DFT results

TM gives AgTaWMo (Pm, no. 6) (remark: doubtful: it includes the strain energy of another functional's geometry) a formation energy of 0.32 eV per atom.

PET-OMat-S (machine-learned potential) predicts that Cd2HgBeS4 (R3m) has a formation energy of -0.51 eV per atom.

DFT-HSE06 gives Cd3Mg3S2Se4 (P3m1) a formation energy of -1.11 eV per atom.

DFT-HSE06 gives Sr$_{2}$Cd$_{3}$O$_{5}$ (Cmmm, no. 65) a formation energy of -1.53 eV per atom.